An O atom (bonded to 2 In and 2 Zn; 2.88 Å from the defect) at interstitial H (charge -1; as H on metal; nearest metals Zn at 1.7 Å, Zn at 1.8 Å, In at 2.9 Å, Zn at 3.0 Å and Zn at 3.2 Å) in amorphous In-Zn oxide (In:Zn = 1:2) was studied in DFT (r2SCAN) (remark: not checked against measurements; a learned potential made the glass; usually not the lowest form at this charge; without the cell's charged background, about 0.2 eV higher per unit of positive charge; with the core hole its sign may differ), where its O 1s BE shift (initial state only) vs. mean O BE of the defect-free film equals 0.51 eV and its O 1s binding energy shift in the initial-state approximation, relative to the same atom without the defect equals -0.04 eV.
A neutral Sb atom on Si's site in H/Si(001)-(2×1) surface (simulation cell of area 2.36 nm²) was studied in HSE06-D3(BJ)//r2SCAN+rVV10 (remark: r2SCAN+rVV10 missed its lab check; a state is metallic, and so sensitive to the k-mesh; its electronic state is in doubt), where its segregation energy from the ninth atomic layer to the top atomic layer (negative if favourable) equals 0.42 eV, its E_seg (9th → 2nd atomic layer), negative when favorable equals -0.03 eV, its energy to move the atom from the ninth to the third atomic layer in the trough between dimer rows, negative if favourable equals -0.01 eV, its segregation energy from the ninth atomic layer to the third atomic layer (under a dimer row), negative if favorable equals 0.12 eV, its segregation energy, ninth to fourth atomic layer between the dimer rows, negative values favorable equals -0.04 eV and its segregation energy, ninth to fourth atomic layer beneath a dimer row, negative values favorable equals 0.16 eV.
A pair made of Sn replacing Hf and W replacing Hf in m-hafnium dioxide (charge -1, spin 1/2, about C1 symmetry, nucleus: Hf with 7 O at 2.05 to 2.24 Å, 3.4 Å from the atom with the most spin) was studied in r2SCAN on HSE06 geometries (remark: hardly checked against measurements for such a metal; this charge is never the stable one; may be spin-contaminated; the isotropic part lacks core polarization), where its A_iso(¹⁷⁷Hf) equals 15.7 MHz and its ¹⁷⁷Hf anisotropic hyperfine parameter b (A∥ = a + 2b) equals 0.45 MHz.
Within r2SCAN on HSE06 geometries, Mn replacing Si in 3C-carborundum (3C polytype, charge +1, spin 1, about Td symmetry, nucleus: C with 3 Si at 1.91 Å and 1 Mn at 1.92 Å, 1.92 Å from the atom with the most spin, mean of 4 alike) (remark: may be spin-contaminated) is found to have a net spin within the atom's Voronoi cell of -0.088 electrons.
Within HISS, an O vacancy with added 2 H near the interface of Al2O3 on cation-terminated In0.5Ga0.5As(001) (0.1 Å into the In0.5Ga0.5As from interface 1, the upper cation-terminated (001) face of In0.5Ga0.5As against Al2O3) (remark: one site in one model; not checked against measurements) is found to have an energy released on binding 2 free H atoms at constant charge +2 of 5.71 eV, an energy released on binding 2 free H atoms at constant charge +1 of 4.56 eV, an energy released on binding 2 free H atoms at constant charge 0 of 4.22 eV, a binding energy of 2 H atoms with respect to free atoms, positive for bound, Fermi level at the In0.5Ga0.5As valence-band edge of 5.45 eV, an energy to remove 2 H atoms to the free-atom limit, Fermi level at the In0.5Ga0.5As midgap of 4.62 eV and an energy to remove 2 H atoms to the free-atom limit, Fermi level at the bottom of the In0.5Ga0.5As conduction band of 4.22 eV.
Within PBE0-D3(BJ) on r2SCAN+rVV10 geometries, the reaction Zn-O + HCl → Zn-Cl + H-O of one molecule with one Zn-O bond in vitreous Zn2SiO4 (one typical site: 1.87 Å bond, attacked Zn with 4 O neighbors, leaving O with 1 Si and 2 Zn neighbors, angles to the bond 111° and 127°) (remark: the same calculation in r2SCAN+rVV10 missed its lab check on reaction energies; a learned potential made the glass; other bonds change too; the search is unsure in glasses with a metal; the molecule falls apart with no barrier; the attacked bond doesn't fully break; includes a lasting rearrangement of the glass) is found to have an energy of reaction from the separated gas molecule and glass, negative when energetically favored of -0.10 eV.
Within HSE06 on r2SCAN geometries, SnO2 (P42/mnm) doped on the Sn site at an atomic ratio Se/(Se+Sn) of 4.17% (1.1×10²¹ cm⁻³) (non-SOC calculation, ordered array of neutral impurities, host at its undoped r2SCAN lattice constants) (remark: not checked against measurements; the conduction band edge is ill-defined) is found to have a change in energy on doping of the lowest level arising from the conduction band edge splitting of -2.123 eV, a spectral weight of the lowest level formed by splitting of the conduction band edge Ec of 23 %, a doping-induced energy shift of the second level from the bottom of the split CB edge manifold of 0.461 eV and a spectral weight of the second-lowest level of the split conduction band edge of 75 %.
the reaction SiH3CH3* → CH3* + SiH3* on Ni-terminated δ-Ni2Si(100) (axes b < a < c) precovered with 7.6 CH3 per nm² (A = 1.05 nm²) was studied in rev-vdW-DF2 (remark: this method missed its lab check on clean surfaces' barriers; the layer rearranges into a higher form than its reference, and a lower one may exist; the search may have missed a lower arrangement of the layer; only an estimate, as no saddle converged; it binds differently on the clean surface; the clean surface's value is doubtful), where its transition-state destabilisation relative to the clean surface, both energies referenced to the gas (positive = less stable) equals 2.96 eV.
Within DFT (r2SCAN), an O atom (bonded to 1 In, 1 Ga and 1 Zn; 3.86 Å from the defect) at an O vacancy (charge +2; the missing O was bonded to 3 Ga; nearest metals Ga at 1.7 Å, Ga at 2.3 Å, Ga at 2.3 Å, Ga at 3.4 Å and Ga at 3.6 Å) in amorphous multicomponent oxide with In, Ga and Zn cations in a mole ratio of 1:4:1 (remark: not checked against measurements; a learned potential made the glass; without the cell's charged background, about 0.2 eV higher per unit of positive charge; with the core hole its sign may differ) is found to have an O 1s BE shift (initial state only) vs. mean O BE of the defect-free film of 0.26 eV and an O 1s binding energy shift in the initial-state approximation, relative to the same atom without the defect of 0.45 eV.
Within PW6B95-D3(BJ)//ωB97X-D3(BJ), the gas-phase oxidative addition Ru(CH2CHCHCH2)(CO)2 + HBr → RuH(CH2CHCHCH2)Br(CO)2 (remark: the same calculation in ωB97M-V missed its lab check on transition metals' reaction enthalpies; a species has a lower, rearranged form) is found to have an enthalpy change from reactants to products at 298 K of -113.4 kJ mol⁻¹.
Within r2SCAN ΔSCF on r2SCAN+rVV10 geometries, a C atom (in C11H10Co2O5; bonded to O and Co, and to Cu of the surface; C-O 1.17 Å, C-Co 1.84 Å, C-surface Cu 2.05 Å; one of 2 alike) of the adsorbed product of the step CCTBA → CO* + C11H10Co2O5* (CCTBA dissociates at its Co-C bond) on adsorbate-free Cu (111) facet (adsorption density 1.14 nm⁻²) (remark: its lab check passed, but had no case like this; the product may have lower forms) is found to have an EB(C 1s) (EF = 0, calibrated to one experimental line) of 286.05 eV.
Within DFT (PBEsol), the band of the bend of CH bonded to two C and Co (the 3rd highest in wavenumber of 3 such; 2 modes per cell) at the reacting site after the step aniline → NHPh* + H* (aniline dissociates at a bond to H) on bare (0001)-oriented Co (simulation cell of 0.8 nm²) (remark: not checked against measurements; the product may have lower forms) is found to have an integrated IR absorption intensity per cell, polarised along the surface normal of 19 km/mol.
amorphous indium tin zinc oxide (In:Sn:Zn = 3:1:2 in atomic ratio) with interstitial hydrogen (145-atom cell, configuration 2) was studied in HSE06 (relaxed in HSE06) (remark: a learned potential made the glass; the activation energy is too high, to judge by measurements on In-Ga-Zn oxides), where its minimax barrier for long-range diffusion starting at the lowest-energy site, charge state +1 equals 1.05 eV.
Within r2SCAN+rVV10//rev-vdW-DF2, the elementary step CH3C(CH)O* → CH3CCH* + O* at the Co/Si-terminated (110) surface of CoSi2 (remark: the same calculation in rev-vdW-DF2 missed its lab check) is found to have an activation energy (Ea) relative to the adsorbed reactant state of 0.48 eV.
the surface reaction CF2O_ads → CF2_ads + O_ads on single-crystal Pt(111) was studied in harmonic transition-state theory on rev-vdW-DF2 (remark: this method missed its lab check on barriers), where its log10(kf/s⁻¹) at 200 °C equals -3.6, its log10(kf/s⁻¹) at 300 °C equals -1.0, its log10(kf/s⁻¹) at 400 °C equals 0.7, its log10 of the site-normalized backward rate constant in s⁻¹ at unit coverages, 300 °C equals 4.9 and its common logarithm of the reaction probability per molecule striking the surface from the gas at 300 °C equals -14.5.
The etch step *In + *OH + HF(g) → *In-F + H2O(g) (HF turning OH into H2O) on cubic bixbyite In2O3(111) with a hydroxylated surface of 3.4 bridging OH/nm² (in-plane cell area of 1.78 nm²) was studied in RPBE//r2SCAN+rVV10 (remark: not checked against measurements; a higher saddle may lie on the way; includes a rearrangement after desorption; no saddle was found; the barrier from the intact adsorbed state is unknown), where its overall energy barrier (largest increase from any state to a subsequent one, including desorption) equals 0.28 eV.
Within HSE06 on r2SCAN+rVV10 geometries, a bilayer of GaSe-type GaInS2 (S-Ga-In-S from the bottom) on ZrS2 in AbC BccB stacking (site order bottom to top, uppercase = anion, coherently strained layers) (remark: not checked against measurements) is found to have a calculated band gap of 1.58 eV.
Within r2SCAN+rVV10, a Ta adatom on Al(110) (remark: this method missed its lab check on metal adatoms; one such structure, met by chance) is found to have an E_ads relative to the isolated atom, incorporated or surface-restructured configuration of -7.746 eV.
Within hybrid DFT (HSE06), interstitial P in Si2N2O [Cmc21] (in the lowest form on its migration path) (remark: not checked against measurements) is found to have a relaxation volume for q = +1, EF at the VBM of 4.9 Å3 and a relaxation volume at charge +1, Fermi level at the bottom of the conduction band of 14.2 Å3.
Interstitial Ni in HfSiO4 [I41/amd] (in the growth that favours it most, with chemical potentials relative to the elements of 0 eV for Ni) was studied in r2SCAN with HSE06 band edges (remark: a lower state may be missing; the defect may not keep this charge in a larger cell; an unsure finite-size correction; not checked against measurements), where its ΔEf(q = +4) with the Fermi energy at the VBM equals -4.06 eV.
Within HSE06 on r2SCAN geometries, an O atom (bonded to 3 In and 1 Zn; 2.72 Å from the defect) at an O vacancy with one H 3.5 Å away (charge -1; as H on metal; the missing O was bonded to 1 Ga and 3 Zn; the metals nearest to the vacant site are Zn at 1.5 Å, Ga at 1.7 Å, Zn at 2.0 Å, In at 3.3 Å and Ga at 3.5 Å) in amorphous In-Ga-Zn oxide (In:Ga:Zn = 3:2:1) (remark: such values missed their lab check; a learned potential made the glass; metals trap two of the electrons, and in HSE06 such forms are almost never as stable as charge +1) is found to have a ¹⁷O C_Q of -2.95 MHz.
the elementary step Rh(cyclo[CH2CHCHCHCHCH])(ads) → Rh(ads) + cyclo[CH2CHCHCHCHCH](ads) on the Rh(211) surface was studied in harmonic transition-state theory on rev-vdW-DF2 (remark: this method missed its lab check on barriers; an adsorbate's ring lies on the surface, and has nearly left its metal), where its log10(kf/s⁻¹) at 200 °C equals 6.4, its log10(kf/s⁻¹) at 300 °C equals 7.5 and its log10(kf/s⁻¹) at 400 °C equals 8.3.
An O atom (bonded to 1 O at 1.46 Å and 2 Hf at 2.25 to 2.26 Å; 0.0 Å from the defect's centre; 1.5 Å into the amorphous HfO2 from the interface) at an O dangling bond (backed by three Hf) (charge +1; 1.5 Å into the amorphous HfO2 from the interface) in a stack of a-HfO2 on monolayer WS2 was studied in HSE06 on HSE06+D3(BJ) geometries (remark: one small model of the interface; the defect has rebonded away from its first site), where its IAO partial charge on O in the ground state equals -0.45 e.
Within r2SCAN+rVV10, acetylacetone (enol) adsorbed on bare amorphous Al2O3 (coverage 0.90 per nm², reacted: split into C5H7O2 (on Al) and H (on O), 1 O-H bond opened) (remark: not checked against measurements; one small patch, and a learned potential made the glass; other products may be lower) is found to have an energy of reactive adsorption from the gas phase, negative for exothermic adsorption of -3.03 eV.